Q: What does r2SCAN+rVV10 give for the rhombohedral ordered CaTe0.25Se0.75 (11-20) surface in R3m?
A: The ionization potential is 5.26 eV.